{"formula": "InLaS2", "sg": "R-3m, no. 166", "xc": "hybrid DFT (HSE06)", "calculated smallest direct gap [eV]": 2.751, "hole mass (harmonic mean over directions) [m_e]": 0.348}
{"formula": "Cu5Ag2", "sg": "I4/mmm, no. 139", "case": "initial structure: I4/mmm", "xc": "DFT (PBEsol)", "density of states within about 0.2 eV of the Fermi level [states/eV per atom]": 0.297}
{"formula": "T′-CuLa2O4", "sg": "I4/mmm, no. 139", "case": "sheared by +5.4% between the [001] and [110] axes", "xc": "DFT (r2SCAN)", "reflectance at 589 nm [%]": 7.578, "refractive index at 589 nm": 1.712, "extinction coefficient at 589 nm": 0.233, "refractive index at 193 nm": 2.394, "extinction coefficient at 193 nm": 1.003}
{"formula": "ordered Ga0.5Al0.5N", "sg": "Cm, no. 8", "case": "-0.75% (100) biaxial strain", "xc": "HSE06@PBE", "calculated smallest direct gap [eV]": 4.396}